First-principles data

OFR2 predicts that Al4NiPt3Sr2 (#115) has a near-Fermi-level density of states (DOS, window half-width ≈ 0.4 eV) of 0.528 states/eV per atom.
PET-MAD-S 1.6+D3(BJ) (machine-learned potential) gives Sn4GeS4Se6 (#8) a lowest zone-center optical phonon frequency (negative if imaginary) of 39.45 cm⁻¹.
PBEsol predicts that AlGa3Ag (#186) has a mean atomic volume of 16.8 Å³ per atom.
r2SCAN+SOC gives the Au_Pd defect (next to 3 Al and 8 Mg) in AlGaPd2Mg4 (#187) (1 out of 8) (remark: doubtful) a near-Fermi-level density of states (DOS, window half-width ≈ 0.4 eV) of 0.237 states/eV per atom.
PET-OMat-S (machine-learned potential) gives the CoZr4 (010) surface (#72) (12.6-Å-thick slab) a surface energy of 1.33 J/m².
HSEsol gives NbTiBa2O6 (#225) a near-Fermi-level density of states (DOS, window half-width ≈ 0.4 eV) of 0.195 states/eV per atom.
r2SCAN-L predicts that Nb2PdS6 (#12) has a near-Fermi-level density of states (DOS, window half-width ≈ 0.4 eV) of 0.151 states/eV per atom.
TASK predicts that the Sn2CaTe3 (10-10) surface (#164) (15.4-Å-thick slab) has an electron affinity (EA) of 3.46 eV.
LDA predicts that the Rh2Mg2Si (100) surface (#127) (6.1-Å-thick slab) has an electron work function of 4.04 eV.
HSE06 predicts that the monoclinic V6C5 (110) surface (#12) (4.2-Å-thick slab) has a near-Fermi-level density of states (DOS, window half-width ≈ 0.2 eV) of 0.351 states/eV per atom.
PBEsol gives the Li_Au defect in Sn3Ag7Au2 (#38) (1 out of 6) (remark: doubtful) a near-Fermi-level density of states (DOS, window half-width ≈ 0.4 eV) of 0.318 states/eV per atom.
PBEsol gives the neutral Va_As defect (next to 4 Al) in Al3InAs4 (#24) (32-atom cell, chemical potentials of the pure elements) an E_f of 3.81 eV.
r2SCAN gives SrLaPd2As2 (P-3m1) a near-Fermi-level density of states (DOS, window half-width ≈ 0.2 eV) of 0.238 states/eV per atom.
HSE06 predicts that K2PbO2 (P-1) has a unit-cell parameter a of 7.349 Å, a unit cell dimension b of 7.601 Å and a lattice constant c of 10.04 Å.
v2-sregTM gives a vanadium substitutional on tantalum (site 1 of 2) in MoWTa2S8 (#156) (1 out of 6) a maximum spin magnetic moment on a single atom of 1.202 Bohr magnetons.
r2SCAN+rVV10 predicts that the Mn_Ni defect in B2 AlNi (#221) (1 out of 16) has a near-Fermi-level density of states (DOS, window half-width ≈ 0.4 eV) of 0.481 states/eV per atom.
PET-OMAD-S (machine-learned potential) gives CuAgLa2 (#123) a G_Hill of 11.60 GPa, a modulus of elasticity (Hill average) of 32.66 GPa, a C11 of 67.29 GPa, a C12 of 54.75 GPa, a C13 of 56.42 GPa and a C33 of 64.74 GPa.
r2SCAN predicts that the SnZnRh (110) surface (#216) (4.3-Å-thick slab) has an electron work function of 4.54 eV.
HSE06 predicts that Ga3Al2N2P3 (Cm) has a mean atomic volume of 16.0 Å³ per atom.
PBEsol gives the neutral Va_N defect (next to 3 Nb and 3 W) in WNbTiN3 (#156) (24 atoms per supercell) a near-Fermi-level density of states (DOS, window half-width ≈ 0.4 eV) of 0.487 states/eV per atom.
r2SCAN gives the Mg_Li defect in Pb2IrLiO6 (#146) (1 out of 4) a unit-cell parameter a of 5.601 Å, a lattice constant c of 13.80 Å, a mean distance between the dopant and its 3 nearest neighbours of 2.085 Å and a relative variation of the volume per atom of -0.562 %.
HISS gives the Au2RbPSe4 (010) surface (#23) (16.0-Å-thick slab) (remark: doubtful: it includes the strain energy of another functional's geometry) a surface energy of 0.08 J/m².
PBEsol gives the neutral Va_Mg defect in ZnAu9Mg2 (#123) (24 atoms per supercell) a near-Fermi-level density of states (DOS, window half-width ≈ 0.4 eV) of 0.305 states/eV per atom.
WC predicts that In4SbP3 (#215) (remark: doubtful: it includes the strain energy of another functional's geometry) has a ΔEf of -0.14 eV/atom.